| formula | symmetry | case | method | remark | result |
|---|---|---|---|---|---|
| La4InSnGe4 | P4/m | neutral Sn-on-Ge antisite, 30-atom cell, from the pure elements | PBE+D3(BJ) | doubtful: it includes the strain energy of another functional's geometry | E_form 0.23 eV |
| PtIr₃ | Cmmm | point defect Au_Pt, 1/8 substitution | MACE-MPA-0 (machine-learned potential) | - | substitutional energy 1.14 eV |
| BeAlCo2 | Fm-3m | - | PBEsol | doubtful | electronic density of states near the Fermi level (within about 0.4 eV) 0.545 states/eV per atom |
| (11-20) Ni₂Pd surface | P-3m1 | thickness t = 6.6 Å | r2SCAN | doubtful: it includes the strain energy of another functional's geometry | E_surf 1.95 J m-2 |
| (0 1 0) Sn₃Ge₃SeS₂Te₃ surface | Cm | thickness t = 18.6 Å | HSE06@PBE | - | ionization energy 4.70 eV |
| (0 1 0) CuAgO₂ surface | C2/m | thickness t = 7.1 Å | LDA | - | vacuum work function 5.49 eV |
| (0001) HfCu₂P₂ surface | P-3m1 | thickness t = 12.1 Å | PBEsol | - | mean nearest-neighbour (NN) spacing 2.312 Å; film thickness (nucleus to nucleus) 9.733 Å; minimum interatomic distance 2.184 Å |
| GaAl₃La₄O₁₂ | R-3 | - | PBEsol | - | enthalpy of formation -3.25 eV/atom |
| (0 0 1) PdRuSi₂ surface | P2₁ | thickness t = 9.4 Å | PBEsol | - | vacuum work function 4.82 eV |
| Ti2GeSi3 | C2 | - | RPBE | doubtful: it includes the strain energy of another functional's geometry | enthalpy of formation -0.44 eV/atom |
| (10-10) wurtzite MgS surface | P6₃mc | thickness t = 3.5 Å | MACE-MPA-0 (machine-learned potential) | - | E_surf 0.43 J m-2 |
| (1 0 0) Al₂GaRu₂Pt surface | Cmmm | thickness t = 6.4 Å | r2SCAN+rVV10+SOC | - | vacuum work function 4.89 eV |
| AlGa₂PAs₂ | I-4m2 | - | PET-OMat-S (machine-learned potential) | - | K_0 66 GPa |
| Sn3S2Se4 | P3m1 | - | HSE06 | - | calculated largest spacing between adjacent energy levels near the Fermi level 1.263 eV; calculated energy gap between occupied and unoccupied states 1.263 eV |
| ZrHfSr₂O₆ | P4/mbm | point defect Zr_Hf⁰, 40-atom host supercell | HSE06@PBE | - | calculated largest spacing between adjacent energy levels near the Fermi level 5.614 eV; calculated energy gap between occupied and unoccupied states 5.614 eV |
| In₃ScN₄ | Pm-3m | - | PBE | doubtful | VRH shear modulus G 94.40 GPa; Young's modulus E in the Hill approximation 235.2 GPa; Hill-averaged Poisson ratio 0.246; longitudinal wave velocity of the polycrystalline aggregate 6.264 km/s; v_t (polycrystal) 3.637 km/s; elastic-constant Debye temperature T_D 511.6 K |
| ZrHfN₂ | P-1 | - | PBE | - | lattice parameter a 3.236 Å; cell length b 5.588 Å; unit-cell edge length c 5.608 Å |
| WGe2 | I4/mmm | (100) surface, 8.3 Å film | PBEsol | - | E_surf 2.19 J m-2 |
| (11-20) AgLaF₄ surface | R-3m | thickness t = 6.2 Å | PBEsol+D3(BJ) | - | conduction band minimum below the vacuum level 2.31 eV |
| HgSe | I-4m2 | point defect Hᵢ⁰, (001)-oriented, in-plane biaxial strain of -0.75%, supercell size 32 atoms | PBEsol | - | largest host-atom relaxation distance 0.698 Å |
| (0 0 1) Ti₂FeS₄ surface | C2/m | thickness t = 10.0 Å | LDA | doubtful | mean nearest-neighbour (NN) spacing 2.249 Å; film thickness (nucleus to nucleus) 9.453 Å; minimum interatomic distance 2.206 Å |
| (0 1 0) α-CsSO₂F surface | - | thickness t = 12.6 Å | HSE06 | - | calculated direct band gap 5.867 eV |
| 1T-HfS2 | P-3m1 | sheet, 4 layers | PBE+D3(BJ) | - | cleavage energy 0.42 J m-2 |
| GaInSe₂ | P-3m1 | two-dimensional (2D) nanosheet, 2 ML | r2SCAN+D4 | - | conduction band minimum below the vacuum level 4.25 eV |